Formula & Case & Theory & Remark & Result \\
\hline
gaseous AlMe2(acac) & acac: acetylacetonato & PBE0-D3(BJ) & - & electric dipole moment 4.59 D; HOMO level -6.67 eV; calculated H-L gap 4.79 eV; vibrational zero-point energy 485.5 kJ mol⁻¹; S° at T = 298 K 472 J/(mol K); ω of the strongest IR band (harmonic) 1656 cm⁻¹ \\
gaseous WO2F2 & - & PBE0-D3(BJ) & - & dipole moment μ 1.71 D; HOMO energy -9.81 eV; calculated H-L gap 7.23 eV; E_ZPE 29.1 kJ mol⁻¹; standard-state entropy at 298 K 321 J/(mol K) \\
gaseous BMe2Br & - & PBE0-D3(BJ) & - & electric dipole moment 1.79 D; HOMO level -7.84 eV; calculated H-L gap 6.95 eV; vibrational zero-point energy 203.6 kJ mol⁻¹; S° at T = 298 K 332 J/(mol K); ω of the strongest IR band (harmonic) 1073 cm⁻¹ \\
gaseous Hf(N(SiH3)2)(MeCp)2(CH3) & - & ωB97X-D3(BJ) & - & dipole moment μ 2.67 D \\
gaseous Si(NMe2)4 & - & PBE0-D3(BJ) & - & electric dipole moment 0.00 D; HOMO level -5.83 eV; calculated H-L gap 5.56 eV; vibrational zero-point energy 872.4 kJ mol⁻¹; S° at T = 298 K 561 J/(mol K); ω of the strongest IR band (harmonic) 2972 cm⁻¹ \\
gaseous Ru(C2H5)(PhEt)I & PhEt: ethylbenzene & ωB97X-D3(BJ) & - & dipole moment μ 6.39 D \\
Fe + Ga system (two neutral atoms in free space) & lowest electronic state found, positive if the Ga end is positive & scalar-relativistic r2SCAN & - & dipole moment function μ(R) at R = 1.2 Å 0.34 D; dipole moment function μ(R) at R = 1.3 Å 0.24 D; dipole moment function μ(R) at R = 1.4 Å 0.11 D; dipole moment function μ(R) at R = 1.5 Å -0.03 D; dipole moment function μ(R) at R = 1.6 Å -0.16 D; dipole moment function μ(R) at R = 1.8 Å -0.39 D \\
gaseous PH2(OH) & - & PBE0-D3(BJ) & - & electric dipole moment 0.69 D; HOMO level -7.36 eV; calculated H-L gap 6.64 eV; vibrational zero-point energy 82.9 kJ mol⁻¹; S° at T = 298 K 251 J/(mol K); ω of the strongest IR band (harmonic) 2373 cm⁻¹ \\
Li + W system (two neutral atoms in free space) & lowest electronic state found, positive if the W end is positive & scalar-relativistic r2SCAN & - & dipole moment function μ(R) at R = 0.4 Å 0.81 D; dipole moment function μ(R) at R = 0.45 Å 0.99 D; dipole moment function μ(R) at R = 0.5 Å 1.19 D; dipole moment function μ(R) at R = 0.6 Å 1.60 D; dipole moment function μ(R) at R = 0.7 Å 1.90 D; dipole moment function μ(R) at R = 0.8 Å 1.97 D \\
Na + W system (two neutral atoms in free space) & lowest electronic state found, positive if the W end is positive & scalar-relativistic r2SCAN & - & dipole moment function μ(R) at R = 1.2 Å -2.39 D; dipole moment function μ(R) at R = 1.3 Å -2.28 D; dipole moment function μ(R) at R = 1.4 Å -2.07 D; dipole moment function μ(R) at R = 1.5 Å -2.17 D; dipole moment function μ(R) at R = 1.6 Å -4.31 D; dipole moment function μ(R) at R = 1.8 Å -3.34 D \\
gaseous Ti(OMe)4(SMe2) & - & PBE0-D3(BJ) & - & electric dipole moment 0.97 D; HOMO level -6.66 eV; calculated H-L gap 6.00 eV; vibrational zero-point energy 640.5 kJ mol⁻¹; S° at T = 298 K 635 J/(mol K); ω of the strongest IR band (harmonic) 1147 cm⁻¹ \\
gaseous TaF4(OH) & name: tetrafluoro(hydroxo)tantalum & ωB97M-V without VV10//ωB97X-D3(BJ) & - & μ 2.21 D \\
gaseous SeCl(OiPr) & name: chloro(isopropoxo)selenium & ωB97M-V without VV10//ωB97X-D3(BJ) & - & μ 2.18 D \\
Cu + Ge system (two neutral atoms in free space) & lowest electronic state found, positive if the Ge end is positive & scalar-relativistic r2SCAN & - & dipole moment function μ(R) at R = 2 Å -1.04 D \\
Mg + Ba system (two neutral atoms in free space) & lowest electronic state found, positive if the Ba end is positive & scalar-relativistic r2SCAN & - & dipole moment function μ(R) at R = 0.2 Å -1.46 D; dipole moment function μ(R) at R = 0.25 Å -0.94 D; dipole moment function μ(R) at R = 0.3 Å -4.08 D; dipole moment function μ(R) at R = 0.35 Å -3.67 D; dipole moment function μ(R) at R = 0.4 Å -3.13 D; dipole moment function μ(R) at R = 0.45 Å -1.44 D \\
gaseous TiHF2 & name: difluorohydridotitanium & ωB97M-V without VV10//ωB97X-D3(BJ) & - & μ 1.19 D \\
H + Se system (two neutral atoms in free space) & lowest electronic state found, positive if the Se end is positive & scalar-relativistic r2SCAN & - & dipole moment function μ(R) at R = 0.05 Å -0.29 D; dipole moment function μ(R) at R = 0.07 Å -0.29 D; dipole moment function μ(R) at R = 0.1 Å -0.22 D; dipole moment function μ(R) at R = 0.125 Å -0.19 D; dipole moment function μ(R) at R = 0.15 Å -0.19 D; dipole moment function μ(R) at R = 0.2 Å -0.25 D \\
gaseous HfF2Cl2 & - & PBE0-D3(BJ) & - & electric dipole moment 0.11 D; HOMO level -9.83 eV; calculated H-L gap 8.23 eV; vibrational zero-point energy 16.8 kJ mol⁻¹; S° at T = 298 K 364 J/(mol K); ω of the strongest IR band (harmonic) 394 cm⁻¹ \\
gaseous LaCl3(NMe3) & - & PBE0-D3(BJ) & - & electric dipole moment 4.28 D; HOMO level -8.41 eV; calculated H-L gap 7.33 eV; vibrational zero-point energy 329.0 kJ mol⁻¹; S° at T = 298 K 478 J/(mol K); ω of the strongest IR band (harmonic) 305 cm⁻¹ \\
gaseous CrO2Cl & - & ωB97X-D3(BJ) & - & dipole moment μ 0.92 D \\
gaseous ZrCl3(Me-amd) & Me-amd: N,N'-dimethylacetamidinato & PBE0-D3(BJ) & - & electric dipole moment 7.00 D; HOMO level -6.97 eV; calculated H-L gap 5.08 eV; vibrational zero-point energy 353.9 kJ mol⁻¹; S° at T = 298 K 534 J/(mol K); ω of the strongest IR band (harmonic) 1593 cm⁻¹ \\
gaseous [ZrCl4]2 & - & PBE0-D3(BJ) & - & electric dipole moment 0.00 D; HOMO level -9.49 eV; calculated H-L gap 6.33 eV; vibrational zero-point energy 28.3 kJ mol⁻¹; S° at T = 298 K 576 J/(mol K); ω of the strongest IR band (harmonic) 427 cm⁻¹ \\
gaseous Ti(NMe2)4 & - & PBE0-D3(BJ) & - & electric dipole moment 0.01 D; HOMO level -5.78 eV; calculated H-L gap 5.34 eV; vibrational zero-point energy 855.4 kJ mol⁻¹; S° at T = 298 K 607 J/(mol K); ω of the strongest IR band (harmonic) 2964 cm⁻¹ \\
gaseous [Mg(vinyl)2]2 & - & PBE0-D3(BJ) & - & electric dipole moment 2.36 D; HOMO level -6.74 eV; calculated H-L gap 5.02 eV; vibrational zero-point energy 434.0 kJ mol⁻¹; S° at T = 298 K 524 J/(mol K); ω of the strongest IR band (harmonic) 569 cm⁻¹ \\
gaseous HfCl4 & - & PBE0-D3(BJ) & - & electric dipole moment 0.00 D; HOMO level -9.70 eV; calculated H-L gap 7.60 eV; vibrational zero-point energy 12.5 kJ mol⁻¹; S° at T = 298 K 368 J/(mol K); ω of the strongest IR band (harmonic) 397 cm⁻¹ \\
gaseous CoCp2 & name: bis(cyclopentadienyl)cobalt & ωB97M-V without VV10//ωB97X-D3(BJ) & a ground state's spin is unsure & μ 0.00 D \\
Sr + Ba system (two neutral atoms in free space) & lowest electronic state found, positive if the Ba end is positive & scalar-relativistic r2SCAN & - & dipole moment function μ(R) at R = 0.8 Å 0.93 D; dipole moment function μ(R) at R = 0.9 Å 1.62 D; dipole moment function μ(R) at R = 1 Å 2.53 D; dipole moment function μ(R) at R = 1.1 Å 2.74 D; dipole moment function μ(R) at R = 1.2 Å 1.51 D; dipole moment function μ(R) at R = 1.3 Å -0.19 D \\
gaseous ZrCp2Cl & name: chlorobis(cyclopentadienyl)zirconium & ωB97M-V without VV10//ωB97X-D3(BJ) & - & μ 3.39 D \\
gaseous FeCl3 & name: iron trichloride & ωB97M-V without VV10//ωB97X-D3(BJ) & - & μ 0.00 D \\
gaseous Te(NMe2) & name: (dimethylamido)tellurium & ωB97M-V without VV10//ωB97X-D3(BJ) & - & μ 1.99 D \\
gaseous RuO2H & name: hydridodioxoruthenium & ωB97M-V without VV10//ωB97X-D3(BJ) & - & μ 1.31 D \\
gaseous CF3CH2OCF2CHF2 & name: 1,1,2,2-tetrafluoroethyl 2,2,2-trifluoroethyl ether & ωB97M-V without VV10//ωB97X-D3(BJ) & - & μ 0.95 D; electronic contribution to the mean static polarizability 9.19 Å3 \\